Zn<sub>2</sub>AgBa<sub>3</sub> (P4/mmm) / r²SCAN / first-neighbor distance r(Ba–Zn) 3.53 Å / first-neighbor distance r(Ba–Ag) 3.55 Å
Cu<sub>6</sub>Pt (R-3m) / r²SCAN / shortest Cu–Cu bond length 2.40 Å / first-neighbor distance r(Pt–Cu) 2.53 Å
Rb2Cu4Cm4S9 (C2/m) / r²SCAN / first-neighbor distance r(Cu–S) 2.34 Å / Cm–S nearest-neighbor distance 2.72 Å / first-neighbor distance r(Rb–S) 3.24 Å
VKRbSeS<sub>2</sub> (C2/m) / r2SCAN+rVV10 / first-neighbor distance r(V–S) 2.14 Å / first-neighbor distance r(V–Se) 2.29 Å / first-neighbor distance r(K–S) 3.19 Å / first-neighbor distance r(Rb–S) 3.36 Å
C9H9NNaO7PS (P-1) / r2SCAN+rVV10 / first-neighbor distance r(O–H) 1.02 Å / first-neighbor distance r(C–H) 1.08 Å / first-neighbor distance r(C–O) 1.22 Å / shortest C–C bond length 1.37 Å / first-neighbor distance r(C–N) 1.37 Å / first-neighbor distance r(P–H) 1.40 Å
Pa<sub>2</sub>CeRb<sub>3</sub>O<sub>9</sub> (P-3m1) / r²SCAN / first-neighbor distance r(Pa–O) 2.14 Å / first-neighbor distance r(Ce–O) 2.25 Å / first-neighbor distance r(Rb–O) 3.09 Å
ordered Hf<sub>0.75</sub>Ti<sub>0.25</sub> (P6<sub>3</sub>/mmc) / r²SCAN / first-neighbor distance r(Hf–Ti) 3.04 Å
Ni2Co3S8 (P63mc) / r²SCAN / first-neighbor distance r(Ni–S) 2.12 Å / first-neighbor distance r(Co–S) 2.21 Å
RbAmO<sub>5</sub>C (P6<sub>3</sub>/mmc) / r²SCAN / first-neighbor distance r(C–O) 1.29 Å / first-neighbor distance r(Am–O) 1.80 Å / first-neighbor distance r(Rb–O) 3.09 Å
Ni2GaSe2S (Cc) / r²SCAN / first-neighbor distance r(Ni–S) 2.20 Å / first-neighbor distance r(Ga–S) 2.29 Å / first-neighbor distance r(Ni–Se) 2.37 Å / first-neighbor distance r(Ga–Se) 2.40 Å
AgK<sub>2</sub>SbBr<sub>6</sub> (P2<sub>1</sub>/c) / r2SCAN+rVV10 / first-neighbor distance r(Ag–Br) 2.79 Å / first-neighbor distance r(Sb–Br) 2.80 Å / first-neighbor distance r(K–Br) 3.26 Å
Nd<sub>2</sub>PrRb<sub>3</sub>Te<sub>6</sub> (C2/m) / r2SCAN+rVV10 / first-neighbor distance r(Nd–Te) 3.19 Å / first-neighbor distance r(Pr–Te) 3.21 Å / first-neighbor distance r(Rb–Te) 3.62 Å
Ba2Rh3PdSb4 (P-4m2) / r²SCAN / first-neighbor distance r(Rh–Sb) 2.67 Å / first-neighbor distance r(Pd–Sb) 2.70 Å / first-neighbor distance r(Ba–Rh) 3.52 Å
BaCu4VO(PO4)4 (P4212) / r2SCAN+U / first-neighbor distance r(P–O) 1.53 Å / first-neighbor distance r(V–O) 1.64 Å / first-neighbor distance r(Cu–O) 1.91 Å / first-neighbor distance r(Ba–O) 2.73 Å
CaMgIn (I4/mmm) / r²SCAN / first-neighbor distance r(Mg–In) 2.99 Å / first-neighbor distance r(Ca–In) 3.36 Å
Ga<sub>2</sub>Au<sub>2</sub>MgCa (P-3m1) / r²SCAN / first-neighbor distance r(Au–Ga) 2.56 Å / first-neighbor distance r(Mg–Au) 2.93 Å / first-neighbor distance r(Ca–Ga) 3.27 Å
BaPtAs (I41md) / r2SCAN+rVV10 / first-neighbor distance r(Pt–As) 2.51 Å / first-neighbor distance r(Ba–Pt) 3.34 Å
AgLaBaTeS<sub>2</sub> (Cmcm) / r2SCAN+rVV10 / first-neighbor distance r(Ag–S) 2.54 Å / first-neighbor distance r(Ag–Te) 2.77 Å / first-neighbor distance r(La–S) 2.92 Å / first-neighbor distance r(Ba–S) 3.26 Å
Sc<sub>2</sub>TlI<sub>6</sub> (C2/m) / r2SCAN+rVV10 / first-neighbor distance r(Sc–I) 2.87 Å / first-neighbor distance r(Tl–I) 3.40 Å
ScNiLiF<sub>6</sub> (P4<sub>2</sub>nm) / r2SCAN+U / first-neighbor distance r(Ni–F) 2.00 Å / first-neighbor distance r(Li–F) 2.02 Å / first-neighbor distance r(Sc–F) 2.02 Å
AlCuV (P4/nmm) / r²SCAN / shortest V–V bond length 2.43 Å / first-neighbor distance r(Cu–Al) 2.54 Å
CaMg14MnO16 (P4/mmm) / r2SCAN+U / first-neighbor distance r(Mg–O) 2.02 Å / first-neighbor distance r(Ca–O) 2.14 Å / first-neighbor distance r(Mn–O) 2.14 Å
Sn<sub>6</sub>CuCa<sub>2</sub> (Amm2) / r²SCAN / first-neighbor distance r(Cu–Sn) 2.52 Å / shortest Sn–Sn bond length 2.85 Å / first-neighbor distance r(Ca–Sn) 3.27 Å
PtS<sub>2</sub> (R-3m) / r2SCAN+rVV10 / first-neighbor distance r(Pt–S) 2.38 Å
CrGa<sub>2</sub>BiO<sub>6</sub> (C2/c) / r2SCAN+U / first-neighbor distance r(Ga–O) 1.84 Å / first-neighbor distance r(Cr–O) 1.98 Å / first-neighbor distance r(Bi–O) 2.12 Å
Li<sub>12</sub>Na<sub>3</sub>FrGe<sub>4</sub>O<sub>16</sub> (I4/m) / r²SCAN / first-neighbor distance r(Ge–O) 1.75 Å / first-neighbor distance r(Li–O) 1.89 Å / first-neighbor distance r(Na–O) 2.54 Å / first-neighbor distance r(Fr–O) 3.01 Å
Ca2Pd2Zn3 (C2/m) / r²SCAN / first-neighbor distance r(Pd–Zn) 2.57 Å / first-neighbor distance r(Ca–Pd) 2.89 Å
Zr<sub>3</sub>HfN (Pm-3m) / r²SCAN / first-neighbor distance r(Zr–N) 2.27 Å / first-neighbor distance r(Hf–Zr) 3.22 Å
MnLaBaSe<sub>3</sub> (Cmcm) / r2SCAN+rVV10 / first-neighbor distance r(Mn–Se) 2.50 Å / first-neighbor distance r(La–Se) 2.97 Å / first-neighbor distance r(Ba–Se) 3.25 Å
GaRu<sub>4</sub>Ti<sub>3</sub> (Pmmm) / r²SCAN / first-neighbor distance r(Ti–Ru) 2.59 Å / first-neighbor distance r(Ru–Ga) 2.63 Å
Sc<sub>2</sub>Y<sub>2</sub>CBr<sub>4</sub>Cl (C2/m) / r2SCAN+rVV10 / first-neighbor distance r(Sc–C) 2.24 Å / first-neighbor distance r(Y–C) 2.46 Å / first-neighbor distance r(Sc–Br) 2.72 Å / first-neighbor distance r(Y–Cl) 2.87 Å
GaCuTe<sub>2</sub> (P3m1) / r2SCAN+rVV10 / first-neighbor distance r(Cu–Te) 2.53 Å / first-neighbor distance r(Ga–Te) 2.55 Å